Computed values

According to ωB97X-D3(BJ), gaseous BMe3(SMe2)⁻ (doublet, in loosely held pieces, anion of: (dimethyl sulfide)trimethylboron) (remark: the ion is at best metastable) has a Hirshfeld charge on B of -0.01 e and a Hirshfeld spin on B of 0.00.